Relaxed structures from a DFT study of these cases:
- an O vacancy with 2 N in place of 2 O beside it near the interface of Al2O3 on GaN(0001)
- an O vacancy near the interface of Al2O3 on GaN(0001)

They can include metastable forms and reference structures, such as a clean host or a free molecule. Learned potentials proposed many of the starting structures, and made any amorphous part.

A periodic cell (Al52Ga75H4N77O76), relaxed in r2SCAN:
284
Lattice="11.4785 0 0 -0.4415 11.47 0 -0.3313 -0.3754 23.6772" pbc="T T T"
N 0.794 10.097 0.02
N 8.729 2.459 0.134
N 2.525 4.022 0.069
N 10.949 4.793 0.08
N 7.844 5.485 0.055
N 6.52 0.169 0.237
N 0.329 1.697 0.188
N 4.74 6.275 0.173
N 1.67 7.069 0.247
N 6.945 8.543 0.165
N 3.88 9.357 0.151
N 9.146 10.899 0.236
N 10.03 7.817 0.318
Ga 5.139 1.478 0.664
Ga 2.149 2.207 0.686
Ga 7.343 3.725 0.697
Ga 2.529 10.629 0.729
Ga 8.295 0.718 0.839
Ga 10.472 3.021 0.757
Ga 4.305 4.468 0.75
Ga 1.209 5.245 0.783
Ga 9.573 5.987 0.801
Ga 6.548 6.744 0.787
Ga 3.464 7.575 0.818
Ga 0.33 8.368 0.824
Ga 5.644 9.823 0.813
Ga 10.95 11.338 0.775
Ga 8.678 9.101 0.871
N 5.176 1.433 2.664
N 2.108 2.199 2.666
N 10.495 2.971 2.717
N 7.387 3.722 2.694
N 4.303 4.486 2.717
N 1.218 5.259 2.735
N 6.524 6.779 2.744
N 2.537 10.615 2.701
N 10.943 11.369 2.729
N 8.279 0.681 2.775
N 9.602 6.004 2.756
N 3.43 7.558 2.756
N 0.344 8.327 2.766
N 8.71 9.089 2.802
N 5.634 9.844 2.755
Ga 3.424 0.928 3.336
Ga 0.346 1.692 3.344
Ga 5.631 3.204 3.338
Ga 6.499 0.171 3.362
Ga 8.721 2.472 3.368
Ga 2.542 3.973 3.353
Ga 10.934 4.744 3.385
Ga 7.834 5.491 3.373
Ga 4.756 6.267 3.363
Ga 1.663 7.038 3.386
Ga 10.045 7.797 3.381
Ga 6.946 8.565 3.407
Ga 3.861 9.351 3.375
Ga 0.789 10.109 3.391
Ga 9.171 10.877 3.396
N 6.511 0.154 5.321
N 3.422 0.916 5.303
N 0.342 1.681 5.31
N 8.734 2.45 5.333
N 5.64 3.205 5.307
N 2.541 3.971 5.319
N 10.934 4.738 5.341
N 7.843 5.505 5.329
N 4.758 6.276 5.32
N 1.659 7.029 5.338
N 10.048 7.794 5.342
N 3.867 9.339 5.331
N 0.782 10.094 5.34
N 9.174 10.863 5.349
N 6.955 8.573 5.358
Ga 5.186 1.421 5.947
Ga 4.317 4.487 5.932
Ga 8.276 0.66 5.966
Ga 2.103 2.184 5.959
Ga 10.504 2.951 5.972
Ga 7.406 3.724 5.959
Ga 1.219 5.245 5.977
Ga 9.605 6.01 5.978
Ga 6.525 6.783 5.97
Ga 3.428 7.55 5.954
Ga 0.334 8.308 5.974
Ga 8.73 9.075 5.985
Ga 5.628 9.848 5.989
Ga 2.544 10.607 5.975
Ga 10.941 11.371 5.976
N -0.086 -0.117 7.932
N 8.273 0.638 7.926
N 5.184 1.411 7.9
N 2.104 2.175 7.925
N 10.516 2.94 7.937
N 7.422 3.724 7.917
N 4.331 4.496 7.887
N 1.215 5.236 7.946
N 9.604 6.001 7.94
N 6.539 6.795 7.924
N 3.425 7.545 7.904
N 0.337 8.297 7.927
N 8.741 9.068 7.944
N 2.542 10.594 7.931
N 5.625 9.845 7.955
Ga 8.739 2.417 8.532
Ga 5.646 3.194 8.489
Ga 2.576 3.963 8.515
Ga 4.768 6.295 8.524
Ga 6.503 0.164 8.604
Ga 3.43 0.9 8.567
Ga 0.345 1.649 8.59
Ga 10.914 4.733 8.592
Ga 7.837 5.515 8.59
Ga 1.669 7.036 8.555
Ga 10.059 7.778 8.584
Ga 6.968 8.582 8.582
Ga 3.854 9.314 8.586
Ga 0.786 10.068 8.589
Ga 9.185 10.859 8.579
N 5.662 3.185 10.421
N 3.409 0.89 10.532
N 8.749 2.397 10.465
N 2.63 3.957 10.475
N 4.784 6.316 10.462
N 1.666 7.011 10.51
N 10.06 7.759 10.537
N 6.976 8.614 10.542
N 3.833 9.287 10.54
N 0.802 10.021 10.548
N 9.21 10.868 10.524
N 6.462 0.195 10.586
N 0.347 1.618 10.574
N 10.903 4.729 10.589
N 7.811 5.515 10.574
Ga 7.426 3.676 11.025
Ga 4.425 4.516 11.002
Ga 1.26 5.208 11.017
Ga 2.118 2.19 11.11
Ga 10.477 2.895 11.116
Ga 8.77 9.101 11.121
Ga 8.282 0.634 11.227
Ga 5.119 1.496 11.186
Ga 6.501 6.831 11.214
Ga 3.425 7.489 11.208
Ga 0.335 8.244 11.202
Ga 5.599 9.856 11.151
Ga 2.54 10.572 11.2
Ga 9.556 6.031 11.286
Ga -0.509 11.271 11.257
H 8.326 0.504 12.76
O 7.445 3.209 12.838
O 5.215 4.734 12.751
O 1.888 2.442 12.945
O 1.439 5.137 12.867
O 4.685 2.066 13.018
O 10.465 2.96 13.023
O 9.04 9.019 12.958
O 5.192 9.837 12.961
O 9.102 6.247 13.118
N 3.432 7.161 13.128
O 6.463 7.367 13.054
O 0.35 7.949 13.116
O -0.222 10.768 13.062
O 2.585 10.85 13.074
Al 1.622 6.772 13.641
Al 5.834 3.286 13.67
Al 0.661 3.627 13.677
Al 8.136 7.737 13.781
Al 8.867 3.097 13.912
Al 4.322 5.662 13.922
Al 4.937 8.241 13.902
Al 10.609 9.269 14.031
Al 4.148 10.912 14.029
Al 1.174 11.2 14.237
Al 3.087 2.43 14.282
O -0.28 4.779 14.601
O 8.755 1.55 14.81
O 4.102 3.957 14.843
Al 9.813 5.824 14.805
O 5.677 0.494 14.967
O 8.671 4.461 15.023
O 3.24 0.793 15.115
O 0.567 0.886 15.132
O 9.614 7.7 15.075
O 4.198 9.448 15.103
O 7.135 8.515 15.22
O 0.828 9.709 15.194
O 9.561 10.402 15.166
Al 10.282 0.665 15.307
O 6.6 3.089 15.285
O 1.599 3.223 15.263
O 1.732 6.233 15.384
N 4.841 6.677 15.364
Al 7.122 1.265 15.596
Al 8.181 9.742 16.049
Al 0.517 4.981 16.169
Al 3.187 6.634 16.309
Al 6.355 7.263 16.289
Al 7.494 4.421 16.402
Al 4.611 0.919 16.466
O 7.343 11.19 16.531
Al 0.83 2.117 16.578
O 10.534 5.944 16.581
O 10.494 1.705 16.72
Al 4.396 4.052 16.658
O 7.734 6.256 16.719
Al 1.143 9.161 16.819
Al 4.139 9.273 16.823
O 2.694 8.211 16.927
Al 9.707 7.459 16.989
O 6.223 1.499 17.206
O 3.885 2.449 17.168
O 5.931 4.504 17.425
O 3.24 5.246 17.415
O -0.334 8.511 17.401
O 0.436 3.745 17.456
O 5.428 8.213 17.51
O 8.755 8.967 17.498
O 4.039 10.886 17.503
O 8.683 3.895 17.704
Al 9.617 2.456 17.996
Al 7.193 0.397 18.067
O 1.671 1.445 18.051
O 1.629 9.932 18.413
O 8.591 1.18 18.712
Al 10.165 9.381 18.739
Al 9.005 5.29 18.811
O 9.624 6.979 18.841
Al 3.318 2.341 18.879
O -0.66 11.086 18.89
Al 1.519 0.017 19.11
Al 5.851 4.631 19.244
Al 5.082 7.737 19.216
Al 0.396 3.542 19.318
Al 2.898 5.382 19.341
O 1.576 6.668 19.313
O 5.958 10.84 19.266
O 10.69 2.216 19.399
O 2.219 3.701 19.396
O 4.638 6.048 19.414
O 3.729 8.873 19.434
Al 4.11 10.724 19.419
O 10.672 4.891 19.54
O 3.41 0.662 19.628
Al 1.841 8.489 19.564
Al 9.953 0.536 19.697
O 4.825 3.231 19.669
Al -0.279 6.691 19.748
O 7.5 5.108 19.772
O 8.805 10.216 19.777
Al 7.154 9.755 19.947
O 6.567 8.145 19.98
O -0.032 8.568 19.95
O 1.481 -0.256 21.034
O 0.562 3.618 21.294
O 2.996 5.225 21.291
O 3.929 10.641 21.331
O 9.421 0.723 21.437
O 6.743 2.078 21.36
O 1.961 8.658 21.389
O 5.758 4.768 21.546
O 10.777 6.357 21.52
Al 3.105 0.492 21.641
O 3.414 2.312 21.598
Al 5.233 2.916 21.565
O 8.954 3.856 21.596
Al 7.572 5.11 21.701
O 8.009 6.91 21.744
O 4.809 7.658 21.685
Al 0.401 9.586 21.717
O 7.177 9.809 21.72
Al 2.246 3.676 21.841
Al 10.618 4.53 21.829
Al 8.357 2.147 21.932
Al 6.632 8.09 21.922
O 10.05 9.228 21.855
Al 4.45 5.911 21.995
Al 3.596 9.002 21.968
Al 8.788 10.488 22.05
Al 9.622 7.516 22.174
H -0.036 1.309 22.844
H 6.238 -0.243 22.895
H 1.335 6.717 22.903
N 3.064 0.512 23.63
N 5.257 2.86 23.665

A periodic cell (Al52Ga75H4N77O76), relaxed in r2SCAN:
284
Lattice="11.4785 0 0 -0.4415 11.47 0 -0.3313 -0.3754 23.6772" pbc="T T T"
N 5.579 3.237 0.005
N 2.506 4.02 0.028
N 7.821 5.494 0.047
N 0.783 10.093 0.041
N 8.715 2.455 0.129
N 10.916 4.798 0.088
N 6.928 8.552 0.14
N 6.518 0.167 0.241
N 0.32 1.693 0.189
N 4.714 6.278 0.18
N 1.653 7.068 0.247
N 3.87 9.355 0.179
N 10.012 7.833 0.298
N 9.132 10.895 0.282
Ga 5.144 1.486 0.686
Ga 2.148 2.218 0.674
Ga 7.33 3.736 0.695
Ga 4.28 4.464 0.737
Ga 10.458 3.021 0.753
Ga 1.198 5.235 0.761
Ga 9.547 5.998 0.793
Ga 6.525 6.747 0.775
Ga 3.445 7.57 0.832
Ga 0.314 8.358 0.829
Ga 5.638 9.824 0.823
Ga 2.525 10.631 0.754
Ga 10.948 11.342 0.795
Ga 8.279 0.729 0.86
Ga 8.654 9.088 0.882
N 5.179 1.432 2.682
N 2.109 2.2 2.663
N 10.492 2.968 2.714
N 7.386 3.724 2.696
N 4.298 4.486 2.715
N 1.217 5.256 2.724
N 6.517 6.784 2.74
N 2.535 10.614 2.719
N 10.944 11.368 2.741
N 8.274 0.683 2.789
N 9.597 6.009 2.752
N 3.424 7.559 2.768
N 0.34 8.326 2.769
N 8.703 9.086 2.81
N 5.634 9.845 2.764
Ga 3.424 0.931 3.345
Ga 0.35 1.696 3.344
Ga 5.628 3.209 3.341
Ga 6.497 0.171 3.38
Ga 8.719 2.476 3.371
Ga 2.541 3.974 3.352
Ga 10.934 4.745 3.372
Ga 7.829 5.495 3.368
Ga 4.752 6.265 3.364
Ga 1.659 7.032 3.387
Ga 10.044 7.797 3.384
Ga 6.94 8.561 3.418
Ga 3.861 9.349 3.387
Ga 0.789 10.105 3.403
Ga 9.169 10.877 3.4
N 6.517 0.152 5.336
N 3.431 0.915 5.313
N 0.355 1.679 5.309
N 8.739 2.448 5.333
N 5.646 3.206 5.314
N 2.552 3.97 5.322
N 10.946 4.736 5.331
N 7.846 5.505 5.327
N 4.764 6.276 5.326
N 1.67 7.026 5.34
N 10.06 7.796 5.341
N 3.875 9.337 5.342
N 6.96 8.572 5.369
N 0.793 10.092 5.352
N 9.183 10.865 5.352
Ga 4.326 4.49 5.943
Ga 8.284 0.659 5.974
Ga 5.194 1.423 5.959
Ga 2.114 2.185 5.965
Ga 10.512 2.947 5.96
Ga 7.415 3.721 5.959
Ga 1.231 5.243 5.977
Ga 9.615 6.007 5.96
Ga 6.53 6.779 5.979
Ga 3.437 7.548 5.966
Ga 0.348 8.303 5.978
Ga 8.741 9.075 5.981
Ga 5.633 9.847 6.003
Ga 2.558 10.606 5.989
Ga 10.952 11.372 5.98
N -0.066 -0.114 7.937
N 8.286 0.634 7.936
N 5.199 1.412 7.915
N 2.125 2.176 7.933
N 10.529 2.928 7.918
N 7.441 3.714 7.916
N 4.352 4.502 7.903
N 1.242 5.233 7.948
N 9.626 5.996 7.913
N 6.554 6.791 7.937
N 3.442 7.546 7.92
N 0.364 8.29 7.931
N 8.764 9.069 7.936
N 2.568 10.591 7.949
N 5.636 9.845 7.97
Ga 8.763 2.412 8.54
Ga 5.667 3.195 8.5
Ga 2.601 3.96 8.528
Ga 6.517 0.163 8.618
Ga 3.447 0.901 8.584
Ga 0.363 1.659 8.592
Ga 10.931 4.718 8.557
Ga 7.868 5.504 8.572
Ga 4.781 6.303 8.552
Ga 1.694 7.03 8.577
Ga 10.079 7.769 8.562
Ga 6.993 8.587 8.572
Ga 3.873 9.305 8.62
Ga 0.807 10.067 8.584
Ga 9.204 10.857 8.578
N 5.691 3.186 10.433
N 8.782 2.385 10.477
N 2.669 3.955 10.496
N 10.931 4.696 10.521
N 7.873 5.497 10.546
N 4.806 6.338 10.504
N 1.702 6.997 10.545
N 10.088 7.74 10.505
N 7.019 8.624 10.526
N 0.83 10.023 10.541
N 9.241 10.865 10.527
N 6.481 0.19 10.607
N 3.43 0.891 10.554
N 0.374 1.64 10.575
N 3.865 9.276 10.591
Ga 7.462 3.673 11.027
Ga 4.461 4.525 11.023
Ga 1.263 5.174 10.99
Ga 2.141 2.195 11.141
Ga 6.578 6.815 11.145
Ga 8.822 9.089 11.108
Ga -0.03 -0.17 11.22
Ga 8.309 0.628 11.237
Ga 5.141 1.5 11.206
Ga 10.503 2.905 11.152
Ga 9.64 5.985 11.248
Ga 0.352 8.245 11.172
Ga 5.639 9.844 11.164
Ga 2.564 10.569 11.212
Ga 3.448 7.492 11.322
O 5.286 4.767 12.742
H 8.349 0.479 12.772
O 7.485 3.234 12.841
O 1.221 5.057 12.836
O 9.205 8.974 12.944
O 4.715 2.096 13.037
O 1.913 2.403 12.982
O 6.76 7.296 12.956
O 5.336 9.786 13.014
O -0.138 10.888 13.028
O 10.482 3.016 13.066
O 9.391 6.124 13.095
O 0.353 8.005 13.087
O 2.651 10.793 13.088
N 3.3 7.061 13.245
Al 1.468 6.656 13.556
Al 5.87 3.313 13.67
Al 8.412 7.57 13.683
Al 0.677 3.566 13.795
Al 10.747 9.414 13.938
Al 8.877 3.135 13.954
Al 4.455 5.689 13.966
Al 5.611 8.303 14.044
Al 4.188 10.791 14.054
Al 1.688 -0.163 14.252
Al 3.157 2.432 14.288
O 8.796 1.559 14.816
O 4.169 4.002 14.827
O -0.127 4.659 14.903
O 5.692 0.406 14.984
Al 9.981 5.728 14.986
O 7.101 8.623 15.002
O 3.253 0.758 15.1
O 0.559 0.938 15.136
O 8.682 4.506 15.078
O 9.481 7.493 15.146
O 4.195 9.307 15.144
O 9.596 10.383 15.139
O 6.667 3.036 15.247
N 5.109 6.827 15.247
O 0.795 9.773 15.154
O 1.763 3.157 15.322
O 1.786 6.415 15.283
Al 3.262 7.517 15.276
Al 10.29 0.665 15.352
Al 7.142 1.245 15.582
Al 8.151 9.755 15.924
Al 7.407 4.358 16.414
Al 0.877 5.109 16.39
O 7.861 -0.257 16.517
Al 4.62 0.933 16.474
Al 6.683 7.472 16.5
Al 0.843 2.137 16.623
Al 4.143 4.138 16.656
O 10.774 6.114 16.714
O 10.511 1.623 16.81
O 2.594 8.35 16.762
Al 1.022 9.236 16.816
O 7.769 6.107 16.994
Al 9.645 7.498 17.03
Al 4.085 9.299 16.959
O 6.24 1.473 17.188
O 3.876 2.444 17.156
O 8.157 8.58 17.207
O 5.771 4.492 17.339
O 2.82 5.077 17.386
O 10.85 8.852 17.356
O 0.414 3.713 17.512
O 5.411 8.254 17.524
O 4.014 10.933 17.535
O 8.609 3.842 17.694
Al 9.614 2.478 18.016
Al 7.22 0.382 18.061
O 1.695 1.409 18.068
O 1.54 9.907 18.441
O 8.563 1.214 18.738
Al 8.836 5.393 18.657
Al 3.291 2.33 18.866
O 9.586 7.087 18.866
Al 10.334 9.454 18.961
Al 5.769 4.615 19.149
Al 1.591 0.035 19.197
Al 2.792 5.356 19.226
Al 5.017 7.688 19.173
O 5.975 10.803 19.243
O -0.589 11.137 19.179
O 4.533 6.008 19.298
O 1.503 6.662 19.301
O 3.691 8.881 19.345
O 10.643 2.23 19.449
Al 0.316 3.567 19.357
O 8.76 10.169 19.434
O 2.166 3.633 19.532
O 10.553 4.914 19.489
Al 4.148 10.736 19.452
Al 1.841 8.458 19.586
O 3.418 0.648 19.662
Al 9.914 0.567 19.706
O 4.795 3.212 19.66
O 7.4 5.114 19.731
Al -0.341 6.643 19.739
Al 7.175 9.653 19.832
O 6.501 8.079 19.962
O 0.001 8.527 19.995
O 1.56 -0.27 21.124
O 0.481 3.659 21.308
O 2.946 5.257 21.276
O 3.969 10.615 21.345
O 9.343 0.666 21.424
O 6.693 2.051 21.371
O 1.979 8.648 21.405
O 10.735 6.358 21.519
O 3.416 2.305 21.627
Al 5.203 2.927 21.553
O 8.89 3.849 21.594
O 5.705 4.77 21.562
O 7.251 9.751 21.617
Al 3.149 0.491 21.691
Al 2.212 3.682 21.743
Al 7.52 5.106 21.651
O 7.989 6.899 21.722
O 4.772 7.646 21.672
Al 10.542 4.544 21.846
O 10.03 9.274 21.794
Al 0.434 9.604 21.767
Al 8.308 2.137 21.923
Al 6.61 8.071 21.885
Al 4.393 5.903 22
Al 3.598 8.995 22.008
Al 9.593 7.536 22.15
Al 8.759 10.492 22.133
H -0.037 1.302 22.845
H 6.224 -0.229 22.897
H 1.331 6.715 22.903
N 3.077 0.506 23.661

A periodic cell (Al52Ga75H4N77O76, charge +1, net moment 1 μB), relaxed in r2SCAN:
284
Lattice="11.4785 0 0 -0.4415 11.47 0 -0.3313 -0.3754 23.6772" pbc="T T T"
N 7.825 5.482 0.038
N 0.781 10.086 0.044
N 8.712 2.443 0.127
N 2.5 4.012 0.067
N 10.926 4.782 0.096
N 6.929 8.541 0.142
N 6.512 0.159 0.238
N 0.316 1.683 0.192
N 4.719 6.27 0.16
N 1.651 7.058 0.249
N 3.873 9.346 0.165
N 10.015 7.82 0.298
N 9.134 10.885 0.285
Ga 5.137 1.475 0.683
Ga 2.139 2.197 0.695
Ga 7.328 3.724 0.691
Ga 4.287 4.462 0.747
Ga 10.452 3.006 0.763
Ga 1.191 5.235 0.791
Ga 9.548 5.987 0.796
Ga 6.528 6.737 0.775
Ga 3.446 7.562 0.824
Ga 0.314 8.352 0.836
Ga 5.636 9.816 0.821
Ga 2.526 10.62 0.751
Ga 10.945 11.333 0.806
Ga 8.274 0.717 0.861
Ga 8.657 9.078 0.885
N 5.164 1.424 2.674
N 2.094 2.188 2.67
N 10.478 2.957 2.718
N 7.371 3.713 2.687
N 4.288 4.477 2.713
N 1.203 5.248 2.738
N 9.584 5.998 2.749
N 6.505 6.772 2.734
N 2.524 10.603 2.713
N 10.932 11.358 2.746
N 8.261 0.671 2.787
N 3.414 7.547 2.759
N 0.328 8.316 2.771
N 8.692 9.074 2.808
N 5.621 9.833 2.759
Ga 3.411 0.919 3.346
Ga 5.615 3.198 3.341
Ga 6.482 0.159 3.376
Ga 0.334 1.684 3.352
Ga 8.703 2.464 3.371
Ga 2.528 3.963 3.354
Ga 10.916 4.734 3.38
Ga 7.815 5.483 3.366
Ga 4.74 6.256 3.365
Ga 1.649 7.026 3.391
Ga 10.03 7.785 3.388
Ga 6.928 8.551 3.415
Ga 3.85 9.337 3.384
Ga 0.777 10.096 3.403
Ga 9.155 10.865 3.402
N 6.492 0.138 5.33
N 3.407 0.904 5.311
N 0.33 1.668 5.313
N 8.713 2.436 5.331
N 5.621 3.193 5.31
N 2.528 3.959 5.318
N 10.918 4.726 5.335
N 7.823 5.493 5.321
N 4.741 6.264 5.324
N 1.646 7.017 5.341
N 10.034 7.784 5.343
N 3.852 9.325 5.339
N 0.77 10.081 5.349
N 6.937 8.56 5.363
N 9.158 10.851 5.352
Ga 4.299 4.476 5.939
Ga 8.257 0.645 5.968
Ga 5.17 1.409 5.955
Ga 2.09 2.175 5.963
Ga 10.484 2.936 5.96
Ga 7.388 3.712 5.955
Ga 1.205 5.231 5.97
Ga 9.586 5.997 5.966
Ga 6.509 6.769 5.971
Ga 3.413 7.537 5.963
Ga 0.321 8.294 5.974
Ga 8.714 9.063 5.985
Ga 5.612 9.834 6
Ga 2.533 10.595 5.984
Ga 10.926 11.358 5.978
N 8.249 0.618 7.928
N 5.166 1.395 7.91
N 2.092 2.168 7.93
N 10.491 2.917 7.918
N 7.401 3.708 7.911
N 4.311 4.485 7.898
N 1.201 5.219 7.939
N 9.585 5.987 7.923
N 6.524 6.78 7.926
N 3.406 7.532 7.918
N 0.324 8.282 7.927
N 8.725 9.057 7.943
N 2.532 10.581 7.943
N -0.542 11.34 7.935
N 5.607 9.828 7.969
Ga 8.716 2.398 8.521
Ga 5.628 3.178 8.489
Ga 2.557 3.954 8.53
Ga 4.755 6.283 8.526
Ga 6.483 0.147 8.617
Ga 3.41 0.89 8.575
Ga 0.33 1.643 8.575
Ga 10.894 4.709 8.552
Ga 7.824 5.495 8.578
Ga 1.647 7.014 8.553
Ga 10.042 7.762 8.565
Ga 6.956 8.565 8.579
Ga 3.84 9.3 8.602
Ga 0.774 10.054 8.583
Ga 9.167 10.847 8.575
N 5.64 3.168 10.421
N 3.38 0.882 10.544
N 8.716 2.366 10.453
N 2.606 3.958 10.509
N 10.877 4.689 10.52
N 4.776 6.312 10.47
N 1.632 6.985 10.52
N 10.045 7.738 10.517
N 6.976 8.591 10.544
N 0.793 10.01 10.546
N 9.197 10.856 10.527
N 6.435 0.169 10.61
N 0.333 1.623 10.555
N 7.809 5.487 10.564
N 3.823 9.27 10.575
Ga 7.407 3.652 11.018
Ga 4.413 4.507 11
Ga 1.202 5.176 11.023
Ga 2.093 2.186 11.126
Ga 10.441 2.878 11.087
Ga 8.771 9.084 11.105
Ga 8.261 0.617 11.238
Ga 5.09 1.485 11.195
Ga 9.579 5.981 11.227
Ga 6.509 6.802 11.196
Ga 3.401 7.472 11.199
Ga 0.31 8.238 11.179
Ga 5.601 9.819 11.167
Ga 2.525 10.564 11.213
Ga -0.512 11.29 11.212
O 5.223 4.727 12.739
H 8.313 0.473 12.776
O 7.42 3.185 12.835
O 1.068 5.09 12.883
O 4.631 2.088 13.013
O 1.834 2.422 12.969
O 10.386 2.929 12.982
N 3.168 6.86 13.025
O 6.597 7.286 13.046
O 9.094 8.99 12.96
O 5.302 9.754 13.006
O -0.173 10.863 13.024
O 9.274 6.167 13.078
O 0.284 8.007 13.127
O 2.632 10.827 13.095
Al 1.408 6.688 13.63
Al 5.811 3.275 13.652
Al 0.539 3.525 13.723
Al 8.268 7.598 13.681
Al 8.83 3.157 13.926
Al 4.229 5.592 13.865
Al 10.681 9.412 13.928
Al 4.202 10.812 14.01
Al 5.395 8.302 14.176
Al 1.656 -0.177 14.253
Al 3.049 2.445 14.293
O 4.051 3.965 14.83
O 10.995 4.486 14.792
O 5.619 0.5 14.944
O 8.733 1.625 14.86
Al 9.78 5.756 14.868
O 8.462 4.575 14.996
O 3.139 0.818 15.145
O 0.5 0.944 15.095
O 9.378 7.542 15.136
O 9.541 10.405 15.113
N 4.598 6.788 15.167
O 6.954 8.542 15.156
O 4.276 9.453 15.156
O 0.775 9.784 15.181
Al 10.232 0.688 15.327
O 6.528 3.064 15.284
O 1.586 3.229 15.305
O 1.546 6.198 15.363
Al 7.063 1.29 15.589
Al 8.098 9.788 15.879
Al 0.478 4.901 16.215
Al 3.035 6.66 16.211
Al 7.388 4.373 16.427
O 7.784 -0.249 16.482
Al 4.548 0.895 16.461
Al 0.802 2.077 16.606
Al 4.294 4.056 16.646
O 10.577 6.009 16.617
O 10.483 1.573 16.821
Al 6.887 7.639 16.781
Al 1.031 9.241 16.824
O 2.557 8.232 16.874
Al 4.064 9.227 16.852
Al 9.668 7.496 17.006
O 7.784 6.155 17.059
O 6.168 1.458 17.204
O 3.844 2.445 17.164
O 8.248 8.7 17.258
O 5.835 4.504 17.397
O 3.156 5.285 17.351
O 10.884 8.799 17.35
O 0.349 3.673 17.485
O 5.354 8.135 17.526
O 3.977 10.86 17.508
O 8.633 3.847 17.651
Al 9.598 2.459 18.013
Al 7.184 0.385 18.051
O 1.666 1.405 18.061
O 1.551 9.912 18.439
Al 8.883 5.387 18.646
O 8.544 1.196 18.727
O 9.623 7.097 18.844
Al 3.289 2.334 18.878
Al 10.309 9.416 18.955
O -0.605 11.11 19.143
Al 1.57 0.03 19.19
Al 5.807 4.616 19.23
O 5.947 10.802 19.231
Al 0.323 3.563 19.341
Al 2.849 5.369 19.324
O 1.545 6.654 19.298
Al 5.015 7.7 19.263
O 10.634 2.227 19.445
O 2.173 3.695 19.371
O 10.586 4.925 19.444
O 4.579 6.013 19.405
O 3.686 8.867 19.394
Al 4.112 10.72 19.417
O 8.755 10.169 19.477
O 3.404 0.648 19.64
Al 1.844 8.464 19.588
Al 9.908 0.549 19.698
O 4.791 3.214 19.663
O 7.461 5.104 19.739
Al -0.315 6.642 19.749
O 6.546 8.108 19.936
Al 7.158 9.712 19.885
O 0.008 8.512 19.983
O 1.543 -0.273 21.111
O 0.522 3.667 21.276
O 2.961 5.216 21.285
O 3.952 10.623 21.331
O 9.351 0.66 21.421
O 6.705 2.056 21.357
O 1.972 8.642 21.411
O 5.734 4.759 21.531
O 10.743 6.336 21.515
O 3.385 2.308 21.601
Al 5.206 2.911 21.565
O 8.924 3.835 21.595
O 4.794 7.651 21.639
Al 3.133 0.485 21.686
Al 7.555 5.098 21.662
O 8.001 6.901 21.718
O 7.235 9.77 21.653
Al 2.212 3.675 21.842
O 10.036 9.261 21.79
Al 0.434 9.603 21.779
Al 8.318 2.128 21.924
Al 10.569 4.524 21.869
Al 6.631 8.073 21.9
Al 4.422 5.896 21.983
Al 3.598 9 21.994
Al 8.772 10.488 22.139
Al 9.607 7.524 22.154
H -0.041 1.286 22.848
H 6.221 -0.238 22.895
H 1.319 6.704 22.906
N 3.068 0.502 23.653
N 5.24 2.854 23.663
